{"formula": "m-HfO2(-111) with surface hydroxyls present as bridging OH (2.3 nm⁻²) and terminal OH (2.3 nm⁻²)", "case": "reaction O-H* + HfCl4 → O-HfCl3* + HCl at a full inhibitor layer of (dimethylamino)trimethylsilane (bound by SiMe3(NMe2) + H* → SiC3H9* + C2H7N; 3.1 per nm²), less one molecule per cell,, 1.31 nm² periodic slab model", "xc": "ωB97M-V//r2SCAN+rVV10", "remark": "not checked against measurements; from a constrained structure, not a true saddle; the reference layer relaxed to a lower form", "transition-state energy (relative to the separated reactants) [eV]": -1.20, "activation barrier (from the adsorbed state) [eV]": 1.55, "shift of the transition-state energy by the inhibitor (inhibited less uninhibited surface, each at its best site) [eV]": 1.40}